amorphous In-Ga-Zn-O (In:Ga:Zn = 3:2:1), In atom (bonded to 4 O and 1 H; to 5 O without the defect; 1.87 Å from the defect) at interstitial H (charge -1; as H on metal; nearest metals In at 1.8 Å, In at 1.9 Å, In at 2.7 Å, In at 3.0 Å and Zn at 3.2 Å) by r²SCAN (remark: such values missed their lab check, which had only other elements; a learned potential made the glass; usually not the lowest form at this charge) => QCC C_Q for In-115 304 MHz, asymmetry parameter η of the electric field gradient tensor 0.72
an interstitial N2 molecule in amorphous In-Zn oxide (In:Zn = 1:1) by DD-PBE0 (remark: a learned potential made the glass; not checked against measurements; a lower hop is often missed; one hop doesn't show how mobile it is) => standard deviation of the lowest single-hop N$_2$ migration barrier over void-adjacent sites in charge state 0 0.79 eV
Hf(OH)$_3$–OHf(OH)$_3$ + H2O (aqueous Hf–O cleavage, HfO$_2$ cluster model), without additional explicit water molecules, etchant 1 mol L⁻¹, hydrolysis route by PBE0-D3(BJ)/SMD//B3LYP-D4 (remark: this method missed its lab check; the metal has fewer neighbors than in many solids, so may react far more easily than its film; the metal may hold too few waters; ωB97M-V's barriers on metals are below measured ones; forms with a further bridge, which can be much lower, were left out) => largest free energy barrier at 25 °C measured from the reactants or any preceding minimum 46.9 kJ/mol, decadic logarithm of the Eyring–Polanyi rate per bond in s⁻¹ at 25 °C in neat water 4.6
gaseous Ca(allyl)2, name: bis(allyl)calcium by G0W0@ωB97X-D3(BJ)//ωB97X-D3(BJ) (remark: not checked against measurements) => vertical ionization energy from occupied level 2 (counted from the HOMO, degenerate levels as one) 10.9 eV, vertical ionization energy from occupied level 3 (counted from the HOMO, degenerate levels as one) 11.5 eV, vertical ionization energy from occupied level 4 (counted from the HOMO, degenerate levels as one) 12.6 eV, vertical ionization energy from occupied level 5 (counted from the HOMO, degenerate levels as one) 13.1 eV, vertical ionization energy from occupied level 6 (counted from the HOMO, degenerate levels as one) 14.4 eV, vertical ionization energy from occupied level 7 (counted from the HOMO, degenerate levels as one) 15.8 eV
hydroxylated β-Ga$_2$O$_3$(010) (5.8 terminal OH nm⁻², 5.8 bridging OH nm⁻²), reaction O-H* + SiH3(NiPr2) → O-SiH3* + HNiPr2 (first ligand exchange), 1.37 nm² supercell by r2SCAN+rVV10 => pre-reaction HOMO level of the slab relative to E$_{vac}$ -6.92 eV, lowest unoccupied eigenvalue of the slab prior to the step (E$_{vac}$ = 0) -3.52 eV
reaction 1/3 Pt(s) + CH3CH2I(g) → 1/3 PtI3(s) + 3/4 C(s) + 5/4 CH4(g) by RPBE//rev-vdW-DF2 (remark: not checked against measurements) => ΔE$_{elec}$ of reaction -0.62 eV, Δ$_r$G at 200 °C, p$_i$ = 1 bar for every gas -0.64 eV, Δ$_r$G at 300 °C, p$_i$ = 1 bar for every gas -0.63 eV, Δ$_r$G at 400 °C, p$_i$ = 1 bar for every gas -0.63 eV
monoclinic HfO$_2$, zirconium dopant on a hafnium site neighboring a nitrogen dopant on an oxygen site, charge +2, spin 1/2, on the O site with 3 Hf at a mean 2.08 Å, about C1 symmetry, nucleus: O with 3 Hf at 2.05 to 2.11 Å, 2.69 Å from the atom with the most spin by HSE06 => PAW-sphere p spin population of the atom 0.024 electrons
amorphous In-Ga-Zn oxide (In:Ga:Zn = 2:1:3), O atom (bonded to 1 Ga and 3 Zn; 2.85 Å from the defect) at interstitial H (charge +1; as a hydroxyl; nearest metals Zn at 2.3 Å, Ga at 2.5 Å, Ga at 2.6 Å, In at 2.6 Å and In at 2.9 Å) by LAK on r2SCAN geometries (remark: such values missed their lab check; a learned potential made the glass) => ¹⁷O QCC (C_Q) -2.74 MHz
amorphous In-Ga oxide (In:Ga = 3:1), Ga atom (with a share of the trapped electrons; neighbours O at 1.86, 1.91 and 2.00 Å; nearest metal In at 2.85 Å; 3.43 Å from the defect) at an O vacancy holding one H (charge -1; as H on metal; the missing O was bonded to 2 In and 2 Ga; nearest metals Ga at 1.8 Å, In at 2.3 Å, In at 2.6 Å, Ga at 3.4 Å and Ga at 3.5 Å) by LAK ΔSCF on r2SCAN geometries (remark: not checked against measurements; a learned potential made the glass; the structure isn't a minimum in HSE06; it may ionize in a larger cell; metals trap two of the electrons, and in HSE06 such forms are almost never as stable as charge +1; includes a lasting rearrangement of the glass; without the cell's charged background, about 0.2 eV higher per unit of positive charge) => Ga 2p core-level binding energy shift relative to the Ga average in the defect-free film -0.87 eV
bare Ir(111), band of the C-H stretch of CH3 bonded to N (mixed with the antisymmetric C-H stretch of CH3 bonded to N; the higher in wavenumber of 2 such; 3 modes per cell) at the reacting site after the step Ti(NMe2)4 → Ti(NMe2)3* + NMe2*, 1.0 nm² cell by r2SCAN+rVV10 (remark: the product may have lower forms) => average length of the bonds undergoing the stretching vibration 1.099 Å, Cartesian harmonic force constant k coupling the two atoms along their bond 28.0 eV/Å², fraction of the band's vibrational character from the assigned motion 72 %
bare, unpassivated (001) surface of the C54 polymorph of TiSi$_2$, Si atom (bonded to 4 O, and to Si of the surface) of intact adsorbed Si(OEt)4, at a coverage of 0.64/nm² by RPBE ΔSCF on r2SCAN+rVV10 geometries (remark: its lab check passed, but had no case like this; the thin slab distorts; the surface is metastable, as it has a lower form) => Si 2p3/2 core-level binding energy (CLBE, Fermi-level reference, aligned to one measured peak) 101.56 eV, Si 2p3/2 core-level shift with respect to the substrate line 2.48 eV
non-crystalline sp² BN, reaction B-N + H2S → B-SH + H-N of one molecule with one B-N bond, attack at the B of one BN3 unit, 1.46 Å bond taken as typical, leaving N shared by 3 B at 121° and 129° to this bond by r2SCAN+rVV10 (remark: this method missed its lab check on reaction energies; the glass is a bond-switching model) => net reaction energy E$_{rxn}$ (reference: molecule in vacuum and empty glass matrix, negative values favorable) 0.34 eV